We ran r²SCAN+rVV10//rev-vdW-DF2 on SiH* dissociation to H* + Si* over Si-terminated NbSi₂(101̄2) (remark: the same calculation in rev-vdW-DF2 missed its lab check) and found that its activation barrier from the adsorbed reactant is 0.91 eV.

When the etch step PF3(g) → F (on 1 Al) + PF2 (on 1 Al and 1 N) (PF3 breaking its P-F bond) on clean AlN(101̄0) (0.93 nm² slab model) is calculated with RPBE//r²SCAN+rVV10 (remark: not checked against measurements), the adsorption energy before reaction (negative if bound) is -0.26 eV and the reaction energy (from the separated reactants to the product) is -2.58 eV.

We ran r²SCAN+rVV10 on the reaction Si-N + HF → Si-F + H-N of one molecule with one Si-N bond in glassy Si₃N₄ (product side, one reacting bond of 1.78 Å picked for a low-energy TS, attacked Si centre bearing 4 N, departing N bearing 3 Si at 116° and 125° to the reacting bond) (remark: a learned potential made the glass; the attacked bond doesn't fully break) and found that its Bader charge of the attacked Si is 3.11 e, its Bader charge of the leaving N is -1.98 e, its Bader charge of the molecule's F is -0.88 e and its Bader charge of the transferred H is 0.44 e.

We ran PBE0-D3(BJ)/SMD//B3LYP-D4 with no outer waters and a literature proton hydration energy on the aqueous-phase deprotonation reaction [FeCl(H₂O)₅]²⁺ → [FeCl(OH)(H₂O)₄]⁺ + H⁺ (remark: the same calculation in ωB97M-V/SMD missed its lab check; the method's mean absolute error on like measurements is 4.1 log units) and found that its pKa at 25 °C is -2.1.

We ran HSE06-D3//r²SCAN+rVV10 on TiCl4 adsorbed on bare α-Al2O3(0001) (coverage 0.73 per nm², intact) (remark: not checked against measurements; partly dissociated, with a bond stretched by over 18%) and found that its adsorption energy (negative if bound) is -3.72 eV.

We ran binary-encounter-Bethe (BEB) theory on Hartree-Fock orbitals with an ωB97M-V threshold on gaseous Ta(NMe2) (name: (dimethylamido)tantalum) (remark: not checked against measurements; its ionization threshold is unsure; Hartree-Fock's electronic state may differ from DFT's) and found that its electron-impact ionization rate coefficient (Maxwellian electrons, kT = 2 eV) is 1.8e-15 m³/s, its electron-impact ionization rate coefficient (Maxwellian electrons, kT = 3 eV) is 8.6e-15 m³/s, its electron-impact ionization rate coefficient (Maxwellian electrons, kT = 5 eV) is 3.6e-14 m³/s and its electron-impact ionization rate coefficient (Maxwellian electrons, kT = 10 eV) is 1.3e-13 m³/s.

When an In atom (bonded to 6 O at 2.02 to 2.38 Å) in non-crystalline InGaZnO₄ (melt-quench model no. 6, without defects) is calculated with r2SCAN (remark: such values missed their lab check, which had only other elements; a learned potential made the glass), the quadrupole coupling C_Q of ¹¹⁵In is -310 MHz and the field-gradient asymmetry η is 0.68.

We ran r²SCAN-D4//ωB97X-D3(BJ) on the gas-phase ion-pair formation e⁻ + WEtCl5 → WCl5⁻ + C2H5⁺ + e⁻ (remark: not checked against measurements) and found that its thermochemical threshold energy at 0 K is 6.09 eV.

When polar orthorhombic (Pca21) HfO2 with uncompensated vacancies on 3.12% of the O sites ((001) film at 0% biaxial strain, Hf32O62 cell, uniform polarization reversal with the polar and spacer layers swapping roles) is calculated with r²SCAN+rVV10 (remark: this method missed its lab check; real films switch at far lower fields), the intrinsic coercive field from the path's steepest slope (forward) is 18.6 MV/cm and the intrinsic coercive field from the path's steepest slope (backward) is 15.3 MV/cm.

When a Ga atom (bonded to 5 O; 3.42 Å from the defect) at an O vacancy holding one H (charge -1; as H on metal; the missing O was bonded to 3 Ga; nearest metals Ga at 1.5 Å, Ga at 1.7 Å, Ga at 2.1 Å, Ga at 3.2 Å and Ga at 3.4 Å) in amorphous gallium zinc oxide with an atomic Ga:Zn ratio of 5:1 is calculated with r2SCAN (remark: such values missed their lab check; a learned potential made the glass; metals trap two of the electrons, and in HSE06 such forms are almost never as stable as charge +1), the quadrupole coupling C_Q of ⁷¹Ga is 12.0 MHz and the field-gradient asymmetry η is 0.41.

When an inhibitor layer of (diethylamino)trimethylsilane (bound by SiMe3(NEt2) → C4H10N* + SiC3H9*) on clean Mo(110) surface (slab cell with a surface area of 1.54 nm²) is calculated with optB88-vdW//r²SCAN+rVV10 (remark: r2SCAN+rVV10 missed its lab check on layers' densities and losses), the saturation coverage (until sites run out or further molecules gain over 0.9 eV less than the first) is 1.3 molecules per nm².

We ran r²SCAN+rVV10 on MeSO3H adsorbed on TiN(111), with a full layer of NH in the places of the next N (intact molecule, surface coverage 1.08 nm^-2) (remark: an idealized termination; at best metastable, as a reacted form is lower in r2SCAN+rVV10) and found that its shortest hydrogen bond (O-H···N, from the adsorbate's H to the acceptor) is 1.69 Å, its largest change in O-H bond length on adsorption is 0.060 Å and its largest change in S-O bond length on adsorption is -0.038 Å.

We ran DD-PBE0 on HSE06 geometries on aluminum incorporated on the tin sublattice in rutile tin(IV) oxide (charge 0, spin 1/2, about C2v symmetry, nucleus: Sn with 6 O at 2.06 to 2.11 Å, 4.8 Å from the atom with the most spin) and found that its net spin on the atom (in its Voronoi cell) is 0.000 electrons.

We ran ωB97M-V//r²SCAN+rVV10 on H2O adsorbed on a full inhibitor layer of pivalic acid (bound by tBuCOOH + OH* → C5H9O2* + H2O; 3.3 per nm²) on a-HfO₂ slab with 6.7 surface OH per nm² (slab cell with a surface area of 1.19 nm²) (remark: r2SCAN+rVV10 missed its lab check on layers' densities and losses; one patch of a glass that a learned potential made) and found that its molecular adsorption energy (negative if bound) is -0.81 eV.

We ran LAK on r²SCAN geometries on an O atom (bonded to 1 In and 2 Ga; 3.71 Å from the defect) at an O vacancy holding one H (charge -1; as H on metal; the missing O was bonded to 1 In and 2 Ga; nearest metals Ga at 1.9 Å, In at 2.5 Å, Ga at 2.7 Å, In at 3.0 Å and In at 3.6 Å) in a-In–Ga–Zn–O with cation ratio In:Ga:Zn = 1:2:1 (remark: such values missed their lab check; a learned potential made the glass; metals trap two of the electrons, and in HSE06 such forms are almost never as stable as charge +1; includes a lasting rearrangement of the glass) and found that its quadrupole coupling C_Q of ¹⁷O is 4.75 MHz.

When gaseous SnMe3(OSiMe3) (name: trimethyl(trimethylsiloxo)tin) is calculated with ωB97M-V without VV10//ωB97X-D3(BJ), the dipole moment is 1.94 D.

When the aqueous equilibrium [Cd(H2O)7]²⁺ + C2H3N3 ⇌ [Cd(C2H3N3)(H2O)5]²⁺ + 2 H2O (ligand, in any protonation state: 1,2,4-triazole) is calculated with r²SCAN-D4/SMD//B3LYP-D4 with 12 explicit outer waters (remark: the same calculation in ωB97M-V/SMD missed its lab check; the method's mean absolute error on like measurements is 1.9 log units), the log10 of the binding constant at 25 °C is 3.7.

When thermal atomic layer deposition of Al₃Ti from sequential pulses of TiCl₄, Al(N(CH₃)₂)3 and H₂ on the Al-terminated Al₃Ti(110) surface (doses: 10 Pa for 2 s then 100 Pa for 10 s then 100 Pa for 10 s, with 5 s purges) is calculated with a mean-field microkinetic model on optB88-vdW//rev-vdW-DF2 (worse than guessing on published processes) (remark: this model missed its lab check; saturation is unsure, as dense layers rebuild the surface; self-limited growth, off the film's composition, with solid TiC favoured; not yet steady), the net Al growth per cycle (200 °C) is 0.00 atoms/nm² and the net Ti growth per cycle (200 °C) is 0.16 atoms/nm².

When gaseous SiHFCl (name: chlorofluorosilyl radical) is calculated with r²SCAN-D4//ωB97X-D3(BJ) (remark: not checked against measurements), the vertical ionization energy is 9.32 eV, the vertical electron affinity is 1.06 eV and the anion vertical detachment energy is 2.51 eV.

When the gas-phase dissociation BH3(py)⁻ → BH2(py)⁻ + H (py: pyridine) is calculated with ωB97M-V//ωB97X-D3(BJ) (remark: not checked against measurements), the dissociation energy at 0 K is 3.09 eV.

When the gas-phase silylation Ir(acac)(cod) + Si2H6 → Ir(SiH3)(cod) + SiH3OC(CH3)(CHC(CH3)(O)) (acac: acetylacetonate, cod: 1,5-cyclooctadiene) is calculated with PW6B95-D3(BJ)//ωB97X-D3(BJ) (remark: not checked against measurements), the reaction enthalpy at 298 K is 114.1 kJ/mol.

We ran r²SCAN ΔSCF on a Zn atom (neighbours O at 1.89, 1.98, 2.00 and 2.03 Å; nearest metal Zn at 2.61 Å) in amorphous indium zinc oxide with an atomic In:Zn ratio of 1:3 (melt-quench model no. 2, without defects) (remark: not checked against measurements; a learned potential made the glass) and found that its core-level Zn 2p binding-energy shift (relative to its element's mean in the defect-free film) is 0.05 eV.

When the Σ3 (55-7)/(-1-13)[1-10] asymmetric tilt grain boundary in fcc Al is calculated with r²SCAN + Landauer transport (remark: this method missed its lab check; a lower structure may exist), the specific resistance is 0.267 fΩ m², the mean electron reflection probability (incident from the (55-7) grain) is 26.5 %, the mean electron reflection probability (incident from the (-1-13) grain) is 28.5 % and the Landauer conductance per area is 1.031 ×10¹⁵ S/m².

We ran LDA on Ge-doped t-ZrO₂ (P42/nmc, 9.38% Ge on cation sites) (zero stress, one Zr₂₉Ge₃O₆₄ special quasirandom structure (SQS)) (remark: the same calculation in r2SCAN+rVV10 missed its lab check; the polar phase is strongly distorted) and found that its energy relative to the polar Pca21 phase is -51.7 meV per formula unit.

When gaseous Mo(NtBu)(NMe2)2 (name: (tert-butylimido)bis(dimethylamido)molybdenum) is calculated with ωB97X-D3(BJ) (remark: a ground state's spin is unsure), the shortest Mo-N distance (center to ligand) is 1.691 Å, the longest Mo-N distance (center to ligand) is 1.936 Å, the smallest N-Mo-N angle is 112 degrees and the largest N-Mo-N angle is 136 degrees.

When the reaction O-H* + HfI4 → O-HfI3* + HI at a full inhibitor layer of acetic acid (bound by AcOH + OH* → C2H3O2* + H2O; 3.4 per nm²) on amorphous SiO2 with 4.1 OH per nm² (1.45 nm² cell) is calculated with ωB97M-V//r²SCAN+rVV10 (remark: not checked against measurements; a higher saddle may lie on the way; an unconfirmed saddle; one patch of a glass that a learned potential made; the slab has a lower form), the transition-state energy (relative to the separated reactants) is -1.00 eV, the activation barrier (from the adsorbed state) is 0.71 eV and the shift of the transition-state energy by the inhibitor (inhibited less uninhibited surface, each at its best site) is -0.18 eV.

When the gas-phase reaction SnMe3(NHiPr) → SnHMe3 + HN=CMe2 is calculated with transition-state theory on CCSD(T)//PBE0-D3(BJ) (remark: not checked against measurements), the log10 of the high-pressure rate constant in s⁻¹ (200 °C) is -13.6, the log10 of the high-pressure rate constant in s⁻¹ (300 °C) is -8.9 and the log10 of the high-pressure rate constant in s⁻¹ (400 °C) is -5.5.

When Ru adatom on Ru(0001) at a B step with a triangular microfacet and Cu at every third edge site is calculated with RPBE (remark: the same calculation in r2SCAN+rVV10 missed its lab check on barriers; functionals disagree on its spin; the added element's arrangement is assumed), the hopping barrier on the upper terrace is 0.740 eV, the hopping barrier along the step's foot is 0.853 eV, the barrier for descending the step by a hop, from its upper edge is 0.683 eV, the Ehrlich-Schwoebel barrier by a hop (descent saddle less terrace saddle) is 0.197 eV, the barrier for descending the step by exchange, from its upper edge is 0.269 eV and the Ehrlich-Schwoebel barrier by exchange (descent saddle less terrace saddle) is -0.216 eV.

We ran r²SCAN+rVV10 on HfO₂ (polar orthorhombic Pca2₁) doped with Y on 12.5% of the cation sublattice and charge-balanced by vacancies on 3.12% of O sites ((111) film, ε_xx = ε_yy = 0%, single SQS cell (Hf₂₈Y₄O₆₂)) and found that its volume per cation site is 33.92 Å³, its mean polar displacement of the anions from their fluorite sites is 0.240 Å and its mean in-plane stress (positive if tensile) is 0.5 GPa.

We ran r²SCAN+rVV10 on a free-standing (111) slab of polar orthorhombic (Pca21) Hf₀.₅Zr₀.₅O₂ with 8 cation layers (4 H₂O adsorbed for every 45 Å² of each face, alternately stacked Hf and Zr planes, polar direction parallel to c) (remark: not checked against measurements) and found that its mean bond length of O bound to 3 cations (at the polarization's negative face) is 2.11 Å, its mean Bader charge of O bound to 3 cations (at the polarization's negative face) is -1.32 e, its mean bond length of O bound to 4 cations (at the polarization's negative face) is 2.18 Å, its mean Bader charge of O bound to 4 cations (at the polarization's negative face) is -1.34 e, its mean bond length of OH bound to 1 cation (at the polarization's negative face) is 2.09 Å and its mean Bader charge of OH bound to 1 cation (at the polarization's negative face) is -0.67 e.

We ran PBEsol on r²SCAN+rVV10 geometries on the Ba₂TiO₄ member of the Ruddlesden-Popper homologous series (stress-free, space group Cmcm, the ideal Ruddlesden-Popper cell's axes a ≤ b) (remark: not checked against measurements; functionals give different space groups) and found that its mean Born effective charge of Ba along a is 2.69 e, its mean Born effective charge of Ba along b is 2.69 e, its mean Born effective charge of Ba along c is 2.88 e, its mean Born effective charge of Ti along a is 6.45 e, its mean Born effective charge of Ti along b is 6.45 e and its mean Born effective charge of Ti along c is 4.93 e.

When the aqueous half-reaction [Cu(H3SiO4)(H2O)5]⁺ + e⁻ ⇌ [Cu(H3SiO4)(H2O)] + 4 H2O (ligand, in any protonation state: silicate) is calculated with r²SCAN-D4/SMD//B3LYP-D4 with no outer waters and a literature proton hydration energy (remark: the same calculation in ωB97M-V/SMD missed its lab check; the method's mean absolute error on like measurements is 0.26 V), the standard reduction potential vs SHE is 0.27 V.